Calculated properties

| Crystal | System | Method | Remark | Average cation charge from Bader analysis in cation layer 7 [e] | Average cation charge from Bader analysis in cation layer 8 [e] |
|---|---|---|---|---|---|
| ferroelectric Pca2_1 HfO2(001) film sandwiched between Mo(110) electrodes under short-circuit conditions | 8 cation planes thick, bcc Mo strained to fit the film, abrupt single-domain model, polarization counted from cubic fluorite, with 1/2 N added for each outermost cation at its top interface, polarized away from the top interface, planes counted from the interface that the polarization points away from | r2SCAN+rVV10 | not checked against measurements | 2.65 | 2.30 |
| wurtzite Al0.67Sc0.33N(0001) film sandwiched between two Pt(111) electrodes under short-circuit boundary conditions | 8 cation planes thick, ordered alloy with zigzag chains of the rarer cation, fcc Pt strained to fit the film, abrupt single-domain model, with Al in place of the metal of the electrode's first plane at its top interface, polarized away from the top interface, planes counted from the interface that the polarization points away from | r2SCAN+rVV10 | not checked against measurements; an electrode reconstructed | 2.23 | 2.18 |
| a shorted capacitor of wurtzite Al0.67Sc0.33N (0001) between Mo(110) electrodes | 8 cation planes thick, ordered alloy with zigzag chains of the rarer cation, bcc Mo strained to fit the film, abrupt single-domain model, with W in place of the metal of the electrode's first plane at its top interface, polarized toward the top interface, planes counted from the interface that the polarization points away from | r2SCAN+rVV10 | not checked against measurements | 2.22 | 2.09 |
| ferroelectric o-phase (Pca21) ZrO2 (001) layer between two grounded B-terminated TiB2 (0001) contacts | 8 cation planes thick, AlB2-type TiB2 strained to fit the film, abrupt single-domain model, polarization counted from cubic fluorite, planes counted from the interface that the polarization points away from | r2SCAN+rVV10 | not checked against measurements | 2.68 | 2.48 |
| shorted capacitor of polar (Pca21) Hf0.5Zr0.5O2 (001) on Ti-ended TiN(111) and under RuAl(110) | 8 cation planes thick, ordered alloy, rock-salt TiN and CsCl-type RuAl strained to fit the film, abrupt single-domain model, polarization counted from cubic fluorite, polarized away from the top interface, planes counted from the interface that the polarization points away from | r2SCAN+rVV10 | not checked against measurements; the film became distorted at an interface | 2.54 | 1.98 |
| wurtzite Al0.75Y0.25N(0001) film sandwiched between N-terminated ZrN(111) electrodes under short-circuit conditions | 8 cation planes thick, ordered alloy with zigzag chains of the rarer cation, rock-salt ZrN strained to fit the film, single domain, planes counted from the interface that the polarization points away from | r2SCAN+rVV10 | not checked against measurements; an electrode reconstructed; an interface reacted | 2.28 | 2.28 |
| short-circuited Nb(001)/Hf0.5Zr0.5O2(001)/Nb(001) capacitor with the film in the ferroelectric Pca2_1 phase | 8 cation planes thick, ordered alloy, bcc Nb strained to fit the film, abrupt single-domain model, polarization counted from cubic fluorite, planes counted from the interface that the polarization points away from | r2SCAN+rVV10 | not checked against measurements | 2.66 | 2.15 |
| ferroelectric Pca2_1 Hf0.5Zr0.5O2(001) film sandwiched between Mo(110) electrodes under short-circuit conditions | 8 cation planes thick, ordered alloy, bcc Mo strained to fit the film, abrupt single-domain model, polarization counted from cubic fluorite, with Nb in place of the metal of the electrode's first plane at its top interface, polarized toward the top interface, planes counted from the interface that the polarization points away from | r2SCAN+rVV10 | not checked against measurements | 2.66 | 2.17 |